DFT results

Formula  System  Functional  Remark  Isotropic hyperfine coupling constant of ¹⁷⁷Hf [MHz]  b(¹⁷⁷Hf) in A∥ = a + 2b [MHz]
baddeleyite-type hafnium oxide  Fe_i, charge +1, spin 3/2, about Ci symmetry, nucleus: Hf with 7 O at 2.04 to 2.24 Å, 3.8 Å from the atom with the most spin, mean of 2 alike  r2SCAN on HSE06 geometries  hardly checked against measurements for such a metal; the isotropic part lacks core polarization  1.82  0.21